DFT results

one Li atom on free-standing monolayer 1H-MoS2 with O in place of both S atoms of one column by HSE06+rVV10 on r2SCAN+rVV10 geometries (remark: not checked against measurements; assumes that the spin changes freely) -> barrier to pass through the sheet from where it lands 5.12 eV
otherwise H-terminated Si(110), reaction SiCl4(g) → SiCl3* + Cl* (dissociative adsorption) at two bonded surface atoms (bare Si and bare Si), 1.25 nm² surface cell by HSE06-D3(BJ)//r2SCAN+rVV10 with a ωB97M-V cluster correction (remark: not checked against measurements) -> adsorption energy before reaction (negative if bound) -0.48 eV, reaction energy (from the separated reactants to the product) -2.37 eV
fragmentation of an isolated BCl(OH2) molecule into BCl⁻ and H2O upon electron attachment by ωB97M-V//ωB97X-D3(BJ) (remark: not checked against measurements) -> thermochemical threshold energy at 0 K 0.23 eV
gaseous TaH3, name: tantalum trihydride by B2GP-PLYP-D3(BJ)//ωB97X-D3(BJ) (remark: the singlet is spin-contaminated, so the true gap is probably about twice this) -> electronic energy of the singlet relative to the triplet 0.21 eV
amorphous ternary oxide containing gallium and zinc in a mole ratio of 2 to 1, O atom (bonded to 3 Ga at 1.89 to 1.96 Å), pristine structure from quench run 2 by HSE06 on r2SCAN geometries (remark: such values missed their lab check; a learned potential made the glass) -> quadrupole coupling C_Q of ¹⁷O 4.48 MHz
an O vacancy in a stack of amorphous HfO2 and amorphous SiO2 between TiN(001) electrodes with 1.7 more O per nm², 6.5 Å from the electrode's outer plane at interface 2 (with the amorphous SiO2), in the amorphous SiO2, at a site bonded to 2 Si, 8.6×10¹³ per cm² by LAK (remark: one site in one model; unstable Bader basins) -> number of Bader electrons that the electrode gains from the defect 0.00
S substituting for Ru at the Σ5 (310)[001] symmetric tilt grain boundary in RuAl with the CsCl structure, 0.84 nm² per solute atom by GGA-PBEsol (remark: not checked against measurements) -> Rice-Wang change in the work of separation per solute atom (negative if embrittling) (solute at its most stable site on either fracture surface) -1.87 eV
amorphous InGaZnO4 of low density (4.75 g/cm³), O atom (bonded to 3 In and 1 Ga; 3.56 Å from the defect) at interstitial H (charge +1; as a hydroxyl; nearest metals In at 2.8 Å, In at 2.8 Å, Ga at 2.8 Å, In at 2.9 Å and Ga at 2.9 Å) by LAK on r2SCAN geometries (remark: such values missed their lab check; a learned potential made the glass) -> quadrupole coupling C_Q of ¹⁷O -0.60 MHz
beta-silicon nitride, Pb_{Si}, at the chemical-potential limit giving the lowest formation energy, Δμ(Pb) = 0 eV, Δμ(Si) = -1.6 eV (elemental references) by r2SCAN with HSE06 band edges (remark: not converged with the cell's size; an unsure finite-size correction; not checked against measurements) -> formation energy with Fermi level at valence band top (charge -3) 18.11 eV, formation energy with Fermi level at valence band top (charge -4) 23.70 eV
aqueous [NiCl2(H2O)4], octahedral, triplet by B3LYP-D4/C-PCM with 12 explicit outer waters -> mean bond length from Ni to Cl 2.462 Å, mean bond length from Ni to water 2.122 Å, number of hydrogen bonds donated to the outer waters 8, number of hydrogen bonds accepted from the outer waters 8
tetragonal BaTiO3 [P4mm], Hf on Ti's site by r²SCAN (remark: the perfect host is probably unstable at 0 K) -> Bader charge of the Hf atom (defect charge 0) 2.65 e
gas-phase dipolar dissociation e⁻ + MoCl5(SH) → MoCl4(SH)⁺ (ion–neutral complex) + Cl⁻ + e⁻ by PBE0-D3(BJ)//ωB97X-D3(BJ) (remark: not checked against measurements) -> thermochemical threshold energy at 0 K 5.87 eV